Simulation summary

[DD-PBE0 on HSE06 geometries] α-Al2O3 (space group R-3c), N–vacancy complex (N_O–Va_O), charge +2, spin 1/2, about C1 symmetry, nucleus: Al with 5 O at 1.86 to 1.97 Å and 1 N at 2.00 Å, 2.0 Å from the atom with the most spin (remark: the isotropic part lacks core polarization): a_iso(²⁷Al) = -10.3 MHz, axial part b of the aluminum-27 hyperfine interaction (A∥ = A_iso + 2b) = 2.34 MHz
[PBEsol on HSE06 geometries] wurtzite AlN, C substitutional on Al, charge +2, spin 1/2, about Cs symmetry, nucleus: Al with 4 N at 1.88 to 1.90 Å, 3.37 Å from the atom with the most spin (remark: the isotropic part lacks core polarization): a_iso(²⁷Al) = 0.61 MHz, axial part b of the aluminum-27 hyperfine interaction (A∥ = A_iso + 2b) = 0.56 MHz